First-principles data

When neutral Va<sub>Bi</sub> in BiBa<sub>4</sub>P (P4/mmm, #123) (24 atoms/cell) is calculated with r²SCAN, the D(E) averaged from about 0.4 eV below to about 0.4 eV above E<sub>F</sub> is 0.749 states/eV per atom.
When neutral O<sub>i</sub> in VMo<sub>3</sub>S<sub>6</sub>Se<sub>2</sub> (P3m1, #156) (36 atoms/cell) is calculated with r2SCAN+D3(BJ) (remark: doubtful: the cells may differ in a second way, such as a distortion that only some of them made, so their differences needn't come from the stated change), the D(E) averaged from about 0.4 eV below to about 0.4 eV above E<sub>F</sub> is 0.130 states/eV per atom, the near-E<sub>F</sub> spin polarization is -41.84 %, the total spin magnetic moment of the cell is 2.793 Bohr magnetons and the maximum local spin moment is 0.860 Bohr magnetons.
We ran r²SCAN on Ta<sub>Ca</sub> in Al<sub>3</sub>RhCa<sub>2</sub> (R-3m, #166) (1/8 substitution) and found that its D(E) averaged from about 0.4 eV below to about 0.4 eV above E<sub>F</sub> is 0.521 states/eV per atom.
When silver indium selenide (R-3m, #166) is calculated with HSE12, the D(E) averaged from about 0.4 eV below to about 0.4 eV above E<sub>F</sub> is 0.165 states/eV per atom.